Relaxed structures from a DFT study of In on P's site near the interface of Al2O3 on In-terminated InP(001)

They can include metastable forms and reference structures, such as a clean host or a free molecule. Learned potentials proposed many of the starting structures, and made any amorphous part.

A periodic cell (Al116H4In113O196P95, charge +1, net moment 3 μB), relaxed in HSE06:
524
Lattice="11.8136 11.8136 0 -11.8136 11.8136 0 0.3338 0.4991 31.6408" pbc="T T T"
In -5.384 17.524 0.002
In -2.832 3.055 0.145
O -3.958 10.813 0.099
O 7.854 10.815 0.096
In 0.517 11.946 0.06
In -11.299 11.956 0.053
In -2.842 14.862 0.129
In 2.734 3.315 0.21
In -0.318 6.293 0.16
In 2.745 15.119 0.215
In -0.312 18.119 0.16
In -5.755 11.836 0.422
In 6.062 11.842 0.425
In -2.909 9.206 0.869
In 8.908 9.218 0.873
In -8.879 9.096 0.97
In 2.934 9.088 0.975
P 4.492 4.759 1.538
P 4.536 16.543 1.538
P -1.528 4.645 1.695
P -4.406 13.58 1.692
P 7.414 13.579 1.698
P -1.53 16.457 1.68
P 1.538 1.715 1.815
P 1.358 7.417 1.838
P -4.499 7.47 1.77
P 7.312 7.478 1.769
P -1.18 10.746 1.832
P 10.62 10.783 1.827
P 1.545 13.519 1.818
P 1.366 19.234 1.84
P -7.269 10.631 2.042
P 4.545 10.628 2.04
In -5.961 15.071 3.096
In 5.908 15.077 3.141
In 0.004 3.196 3.179
In 3.052 6.077 3.214
In -2.856 12.083 3.16
In 8.964 12.118 3.197
In 0.005 15.015 3.152
In -2.962 17.895 3.229
In 3.111 17.898 3.168
In -2.962 6.087 3.251
In 0.038 9.104 3.305
In 0.048 20.96 3.269
In -5.833 8.983 3.353
In 5.975 8.986 3.36
In -8.847 12.145 3.371
In 2.975 12.137 3.38
P 1.596 16.423 4.628
P -1.449 1.773 4.744
P -4.43 4.637 4.738
P 1.536 4.624 4.684
P -1.454 7.58 4.715
P -4.316 10.566 4.681
P 7.497 10.569 4.681
P -7.285 13.592 4.738
P -1.433 13.554 4.707
P 4.538 13.589 4.739
P -4.489 16.467 4.686
P -1.467 19.433 4.673
P -7.387 7.585 4.778
P 4.416 7.586 4.778
P -10.269 10.565 4.786
P 1.543 10.559 4.786
In 0.258 18.107 5.974
In -3.119 14.849 6.054
In 0.028 0.261 6.188
In -2.929 3.203 6.227
In 2.992 3.19 6.209
In -5.861 6.128 6.221
In 0.068 6.124 6.167
In 5.917 6.122 6.23
In -2.893 9.082 6.196
In 8.929 9.109 6.204
In -5.848 12.011 6.155
In 0.022 12.046 6.197
In 6.003 12.044 6.167
In 3.025 15.011 6.216
In -8.787 9.125 6.253
In 2.993 9.096 6.264
P 1.521 1.711 7.682
P -1.421 4.675 7.674
P 4.452 4.66 7.706
P -4.384 7.626 7.679
P 1.509 7.604 7.695
P 7.388 7.664 7.662
P -7.308 10.589 7.701
P -1.428 10.561 7.681
P 4.507 10.588 7.672
P 10.384 10.584 7.68
P -4.425 13.47 7.718
P 1.563 13.487 7.666
P 7.435 13.513 7.699
In -1.412 16.49 7.656
P 4.481 16.474 7.704
P 1.545 19.451 7.706
In -2.891 6.156 9.148
In 0.043 3.191 9.156
In 2.988 6.142 9.175
In -5.849 9.092 9.172
In 0.038 9.086 9.165
In 5.932 9.124 9.184
In -2.892 12.018 9.168
In 3.032 12.025 9.173
In 8.915 12.048 9.176
In -8.816 12.057 9.162
In -5.884 15.004 9.165
In 5.964 14.997 9.171
In 3.019 17.947 9.164
In 0.03 20.927 9.155
In 0.213 14.831 9.333
In -3.059 18.136 9.318
P -1.415 1.707 10.646
P -4.368 4.682 10.625
P 1.5 4.684 10.642
P -7.321 7.599 10.644
P 4.486 7.599 10.646
P 1.507 10.576 10.635
P -7.348 13.534 10.646
P 4.477 13.534 10.645
P 1.505 22.395 10.632
P -1.423 7.612 10.652
P -4.375 10.562 10.652
P 7.439 10.57 10.652
P -1.429 13.47 10.694
P -4.414 16.48 10.669
P 1.546 16.511 10.684
P -1.409 19.472 10.697
In -2.882 3.216 12.095
In 2.976 3.209 12.097
In -5.823 6.145 12.14
In -2.908 9.071 12.124
In 2.963 9.061 12.075
In -5.836 12.076 12.103
In 5.982 12.08 12.113
In -2.881 15.031 12.116
In 3.021 15.014 12.134
In 2.966 20.879 12.064
In 0.042 6.143 12.157
In 5.949 6.153 12.181
In 8.896 9.116 12.163
In 0.053 12.001 12.197
In 11.856 12.047 12.155
In 0.042 17.956 12.179
P -7.355 10.547 13.473
P 4.46 10.547 13.476
P 1.496 1.778 13.593
P -1.42 4.648 13.631
P 4.461 4.646 13.6
P -4.324 7.584 13.645
P 1.512 7.638 13.63
P -1.475 10.534 13.636
P 10.355 10.574 13.636
P -4.361 13.577 13.567
P 1.501 13.587 13.597
P 7.459 13.584 13.568
P -1.42 16.462 13.641
P 4.5 16.475 13.601
P 1.518 19.458 13.629
P 7.486 7.589 13.65
In -8.784 12.061 14.914
In 3.034 12.056 14.924
In -5.834 9.169 14.963
In 5.976 9.174 14.974
In 2.987 6.115 15.06
In -0.046 9.026 15.134
In -2.912 12.103 15.068
In 8.904 12.117 15.077
In -5.875 14.988 15.078
In 5.952 14.99 15.085
In 3 17.932 15.053
In -0.044 20.855 15.126
In 0.022 3.198 15.173
In -2.861 6.078 15.174
In 0.027 15.006 15.179
In -2.864 17.897 15.182
P 4.599 7.584 16.438
P 1.403 10.745 16.379
P 4.602 19.401 16.437
P 1.407 22.563 16.38
P -4.551 10.769 16.464
P 7.266 10.773 16.468
P -7.175 13.282 16.453
P 4.642 13.284 16.455
P 1.552 4.694 16.6
P -1.422 13.464 16.643
P -4.392 16.394 16.635
P 7.429 16.396 16.642
P 1.56 16.51 16.594
P -1.327 7.449 16.741
P 10.394 13.474 16.651
P -1.321 19.271 16.734
In 2.955 9.11 17.447
In 2.957 20.926 17.446
In -3.015 9.113 17.533
In 8.801 9.115 17.534
In -8.777 14.741 17.66
In 3.037 14.74 17.66
In -5.507 6.433 17.967
In 6.307 6.432 17.967
In 0.304 0.446 18.177
In 0.304 12.257 18.174
In -2.997 14.787 18.162
In 8.821 14.793 18.171
O 1.477 7.947 18.36
O 1.479 19.763 18.358
In 0.468 6.161 18.471
In -5.781 12.152 18.47
In 6.034 12.153 18.472
In 0.478 17.974 18.47
O -4.536 8.108 18.591
O 7.279 8.108 18.59
O 1.488 2.031 18.777
O 1.486 13.845 18.774
O -4.061 13.209 19.145
O 7.754 13.21 19.148
O -7.402 15.118 19.159
O 4.409 15.119 19.16
H -2.23 4.045 19.294
O -9.134 10.125 19.304
O 2.68 10.123 19.304
O -3.201 10.221 19.349
H -2.231 15.854 19.282
O 8.613 10.22 19.351
O 3.337 5.97 19.676
Al 1.302 8.991 19.749
O 3.331 17.782 19.676
Al 1.303 20.806 19.749
O -6.187 10.252 19.808
O 5.627 10.251 19.808
O -7.512 12.481 19.755
O 4.3 12.481 19.755
O 0.661 4.585 19.91
Al -4.69 9.286 19.918
Al 7.125 9.285 19.918
O 0.659 16.398 19.908
Al 4.557 4.806 20.006
O -0.4 9.34 20.006
Al 4.554 16.62 20.007
O -5.784 17.626 19.958
O 6.026 17.628 19.958
O -0.399 21.153 20.006
O -0.314 11.786 20.082
O 11.5 11.786 20.085
Al 1.089 2.909 20.241
Al 1.088 14.722 20.24
Al -1.736 10.643 20.326
Al 10.079 10.643 20.328
Al -7.852 10.833 20.325
Al 3.961 10.832 20.325
O -0.122 6.929 20.619
O -0.121 18.742 20.617
Al -7.466 14.031 20.748
Al 4.345 14.03 20.749
O -0.437 2.456 21.005
Al -3.886 13.221 20.96
Al 7.927 13.221 20.962
O -0.437 14.269 21.008
O 2.236 8.309 21.099
O -5.597 13.979 21.125
O 6.215 13.979 21.125
O 2.236 20.123 21.099
O 2.561 2.916 21.229
Al 3.04 6.783 21.15
O 2.56 14.73 21.228
Al 3.038 18.597 21.151
O -2.323 12.248 21.333
O 9.49 12.248 21.335
Al 0.393 5.481 21.397
O -4.695 8.216 21.378
O 7.12 8.215 21.377
Al 0.392 17.294 21.395
Al -5.657 6.698 21.532
Al 6.158 6.697 21.532
Al -0.878 8.324 21.497
Al -0.877 20.137 21.497
O -2.282 9.523 21.596
O -7.1 15.81 21.589
O 4.712 15.81 21.59
O -2.28 21.336 21.597
O -3.317 14.859 21.695
O 8.495 14.86 21.696
Al -0.478 12.599 21.795
Al 11.334 12.602 21.8
O -8.664 10.632 21.982
O 3.148 10.632 21.981
Al -1.594 3.241 22.133
O 2.059 5.628 22.135
O 4.497 6.884 22.135
O -4.546 11.948 22.143
O 7.266 11.947 22.143
Al -1.593 15.054 22.135
Al -5.157 15.471 22.125
Al 6.654 15.471 22.125
O 2.057 17.44 22.135
O 4.496 18.698 22.136
O -7.574 12.962 22.341
O 4.238 12.963 22.342
O -0.939 4.873 22.403
O -0.939 16.686 22.402
O -10.61 12.702 22.547
O 1.202 12.702 22.547
O -4.937 17.237 22.546
O 6.875 17.237 22.546
Al 3.019 4.058 22.592
O -1.988 7.372 22.629
Al 2.126 9.239 22.621
Al 3.017 15.872 22.593
O -1.987 19.184 22.63
Al 2.126 21.052 22.622
Al -3.381 8.552 22.674
Al 8.434 8.551 22.675
O 0.308 9.035 22.679
O 0.308 20.848 22.679
Al -5.899 12.87 22.813
Al 5.912 12.87 22.813
Al -2.9 11.507 23.009
Al 8.913 11.506 23.009
Al -8.997 12.115 22.994
Al 2.815 12.114 22.995
O -1.004 11.445 23.196
O 10.809 11.444 23.2
O -0.885 2.279 23.443
O -0.885 14.098 23.45
O -5.357 14.472 23.57
O 6.454 14.472 23.57
Al -1.62 6.01 23.651
Al -1.619 17.823 23.652
O 1.565 3.705 23.764
O 2.852 8.085 23.779
O -3.311 9.967 23.849
O 8.503 9.966 23.849
O 1.566 15.519 23.767
O 2.85 19.897 23.78
O 4.1 4.732 23.87
O 4.099 16.545 23.871
Al 0.986 2.02 23.953
Al 3.778 6.545 23.971
O -4.25 7.695 24.02
O 7.566 7.694 24.021
Al -0.078 10.206 23.97
Al 0.983 13.834 23.953
Al 3.777 18.358 23.973
Al -0.079 22.018 23.971
Al -4.641 6.006 24.244
O 1.752 10.315 24.224
O -3.037 12.909 24.162
O 8.775 12.91 24.16
Al -4.639 17.818 24.244
O 1.751 22.126 24.226
O -2.94 5.188 24.449
O -2.938 16.999 24.45
O -9.07 13.021 24.542
O 2.742 13.021 24.543
O -0.145 6.344 24.595
O -5.714 12.236 24.588
O 6.098 12.236 24.587
O -0.145 18.156 24.597
Al -4.538 13.539 24.798
Al 7.273 13.539 24.797
Al 1.133 5.089 24.863
O 5.272 6.831 24.861
Al 1.134 16.901 24.867
O 5.271 18.644 24.862
Al 10.231 13.45 25.106
Al -1.583 13.453 25.11
Al 2.364 8.956 25.241
Al 2.363 20.768 25.242
Al 8.137 8.949 25.286
Al -3.677 8.95 25.285
O 0.202 1.425 25.415
O 2.568 5.937 25.381
O -0.852 9.56 25.41
O 0.202 13.238 25.416
Al -6.83 16.362 25.387
Al 4.983 16.361 25.388
O -5.089 16.565 25.415
O 6.723 16.564 25.413
O 2.569 17.75 25.384
O -0.853 21.37 25.411
O -5.488 9.566 25.592
O 6.326 9.565 25.591
O -2.406 7.586 25.75
O -2.406 19.397 25.753
Al -3.359 4.126 25.901
Al -0.489 7.759 25.868
Al -3.358 15.941 25.903
Al -0.489 19.57 25.87
O -1.66 3.318 25.978
Al -6.438 8.159 26.049
Al 5.376 8.159 26.047
O -1.658 15.133 25.986
Al -5.769 11.242 26.062
Al 6.043 11.242 26.061
Al -8.166 13.204 26.059
Al 3.648 13.203 26.059
O -7.256 14.775 26.131
O 4.557 14.775 26.132
O -4.039 14.306 26.241
O 7.772 14.305 26.241
O 0.995 4.28 26.449
O 1.21 8.307 26.374
O 3.696 8.742 26.353
O 1.21 20.118 26.376
O 3.695 20.556 26.354
O -2.122 12.282 26.504
O 9.691 12.279 26.499
O 0.997 16.092 26.454
O -7.277 11.82 26.748
O 4.535 11.818 26.747
O -3.252 9.721 26.89
O 8.561 9.719 26.89
Al -1.577 10.518 26.879
Al 10.236 10.516 26.879
Al 0.713 0.975 26.997
O 4.461 5.321 27.009
Al 0.714 12.789 26.997
O 4.463 17.133 27.012
Al 2.58 5.082 27.134
Al 2.582 16.896 27.139
Al -0.444 3.59 27.237
O -0.752 6.537 27.198
Al -2.516 6.642 27.232
O -5.282 7.454 27.247
O 6.53 7.456 27.248
O 0.216 11.175 27.238
Al -0.44 15.404 27.243
O -0.752 18.348 27.2
Al -2.516 18.456 27.234
O 0.215 22.988 27.236
O -9.461 13.247 27.305
O 2.354 13.248 27.307
O -3.204 5.05 27.438
O -4.913 12.087 27.414
O 6.899 12.085 27.412
O -3.207 16.865 27.441
Al -3.427 13.108 27.597
Al 8.387 13.104 27.592
Al 2.57 8.082 27.738
Al 2.57 19.895 27.739
Al -7.041 15.46 27.888
Al 4.776 15.458 27.889
O -0.305 1.998 28.048
O 1.902 6.423 28.102
O -0.303 13.81 28.052
O 1.903 18.236 28.107
Al -4.166 8.858 28.249
Al 7.646 8.857 28.249
Al 5.521 6.326 28.261
Al 5.526 18.137 28.261
O 3.034 3.792 28.364
O -1.02 9.427 28.416
O 3.037 15.605 28.368
O -1.02 21.24 28.417
Al 0.25 6.133 28.55
O 4.13 7.55 28.532
Al -6.459 12.182 28.529
Al 5.355 12.179 28.529
O 4.131 19.362 28.531
O -5.722 9.68 28.645
O 6.092 9.683 28.646
O -6.961 13.895 28.628
O 4.853 13.893 28.628
O -5.693 16.442 28.641
O 6.128 16.438 28.64
Al 0.25 17.946 28.553
O -2.99 7.473 28.656
O -2.99 19.286 28.659
O -0.17 4.432 28.815
O 1.98 9.528 28.843
Al 0.389 10.367 28.766
O -3.288 14.5 28.759
O 8.54 14.495 28.752
O -0.164 16.245 28.822
O 1.978 21.342 28.843
Al 0.387 22.184 28.766
Al -8.779 13.739 28.93
Al 3.035 13.737 28.932
Al -3.968 16.074 28.907
Al 7.855 16.068 28.905
O 9.18 12.133 29.046
O -2.631 12.14 29.052
O 3.662 11.95 29.331
O -8.151 11.952 29.331
Al -1.172 13.033 29.418
Al 10.632 13.039 29.414
Al -6.658 8.55 29.561
Al 5.155 8.552 29.561
Al -1.811 8.395 29.666
Al -1.813 20.212 29.669
O -0.341 7.112 29.807
O -3.338 9.545 29.756
O 8.473 9.543 29.758
O -0.345 18.924 29.81
O -5.732 7.08 29.937
O 6.081 7.083 29.937
O -0.036 11.711 29.899
O -0.04 23.53 29.895
Al -8.809 10.505 29.951
Al 3.006 10.503 29.955
Al -3.807 11.203 29.977
Al 8.002 11.201 29.975
O -5.397 12.038 30.019
O 6.414 12.04 30.02
O 1.716 2.155 30.143
O 1.718 13.964 30.147
Al 0.542 3.492 30.165
Al 0.548 15.305 30.172
O -3.715 4.823 30.62
O -3.728 16.642 30.624
O -0.93 2.491 30.722
O -7.664 9.373 30.699
O 4.151 9.372 30.702
O -0.928 14.303 30.723
H -7.549 14.838 30.863
H 4.269 14.83 30.861
O 1.255 4.732 31.196
O 1.265 16.54 31.207
O -1.461 8.417 31.423
O -9.709 10.843 31.418
O 2.108 10.839 31.422
O -1.454 20.243 31.426
In -5.035 6.204 31.637
